Calculated properties

rev-vdW-DF2 predicts that Rh(CH2CHCH2)3 on the (111) surface of rhodium precovered with 12.7 hydrogen atoms per nm² (slab cell with a surface area of 1.57 nm²) has a minimum bond length from adsorbed-species carbon to surface rhodium of 2.21 angstrom, a largest Rh-C bond length inside the adsorbate of 2.48 angstrom and a longest C-C bond length in the adsorbate of 1.45 angstrom.
rev-vdW-DF2 predicts that the CH3CO adsorbate on the Al/Rh-terminated RhAl(110) facet has a minimum bond length from adsorbed-species carbon to surface rhodium of 2.00 angstrom, a minimum bond length from adsorbed-species carbon to surface aluminum of 2.53 angstrom, a minimum bond length from adsorbed-species oxygen to surface aluminum of 1.92 angstrom, an adsorbate C–H bond length of 1.10 angstrom, an intramolecular C–C bond length of the adsorbed species of 1.50 angstrom and an adsorbate C–O bond length of 1.28 angstrom.